First-principles data

| crystal | symmetry | case | theory | remark | E_surf [J/m2] |
|---|---|---|---|---|---|
| TiCu₃Al₂ | No. 194 | (101̄0) surface plane, d_slab = 7.1 Å | HSE06 | doubtful: it includes the strain energy of another functional's geometry | 1.90 |